{"compound": "Hf substituting for Si close to the interface of SiO2 with the polar 4H-SiC surfaces", "system": "2.5 Å into the amorphous SiO2 from interface 2, the C face, (000-1), of 4H-SiC against SiO2, at a site bonded to 1 C + 3 O", "method": "hybrid DFT (HSE06)", "remark": "one site in one model; its rebonding leaves an atom further out short of a bond; this method missed its lab check", "isotropic hyperfine constant a_iso for C-13 on the atom carrying the most spin, charge state -1 [MHz]": 104.1}